| compound | case | functional | remark | result |
|---|---|---|---|---|
| an O vacancy with added NH near the interface of amorphous Al2O3 on amorphous InGaZnO4 | 0.2 Å into the amorphous InGaZnO4 from interface 1 | HISS | one site in one model; a metastable level in HSE06; the glass itself may hold the carrier; the passivant doesn't stay bonded at the defect; includes a wider rearrangement of the stack; an unsure charge correction; the same calculation in HSE06 missed its lab check | ε(+3/+2) − E$_{VBM}$, a-InGaZnO$_{4}$ 2.88 eV |
| an O vacancy with added NH near the interface of amorphous SiO2 on amorphous InGaZnO4 | 1.2 Å into the amorphous InGaZnO4 from interface 2 | HSE06 hybrid DFT | one site in one model; a metastable level; the glass itself may hold the carrier; this method missed its lab check | ε(+1/0) − E$_{VBM}$, a-InGaZnO$_{4}$ 0.31 eV |